compound  symmetry  method  calculated band gap [eV]  lab value
ZrLi2GeO  P4/mmm  HSE06  0.00  -
CuNa2KBr4  Cmcm  HSE06  3.92  -
Gd3BS6  Cmc21  r2SCAN  2.13  -
YNb2O5N  P1  HSE06  3.92  -
Rh6WMg  P4/mmm  r2SCAN  0.00  -
NaCsSeO4  P63  HSE06  5.86  -
C4H6N10  P21/c  HSE06  2.31  -
hexagonal WSi2  P6222  HSE06  0.43  WSi2 (hexagonal, P6222): band gap = 0.4 eV (film, resistivity vs temperature)
ZnSrTeO5  C2/c  GW (G0W0@r2SCAN)  4.36  -
SbI2F6  P-1  r2SCAN+rVV10  0.58  -
barium hexaselenohypodiphosphate  R-3  HSE06  2.09  -
CaFe2(HPO4)(PO4)2  P21/c  HSE06  3.38  -